Computed values

YNiCdSi$_{2}$ (I$\bar{4}$m2), keeping the YNiZnSi$_{2}$ lattice by LDA -> calculated energy gap 0.00 eV